Computed values

When Sn3ZnBa [I4mm] is calculated with r2SCAN meta-GGA, the spectral width of the hyperbolic region is 0.63 eV, the C* value in CIELAB colour space is 3, the lightness in CIE L*a*b* colour space is 81, the color coordinate a* is -3, the CIELAB b* is -1 and the smallest principal plasma frequency ħω_p is 2.10 eV.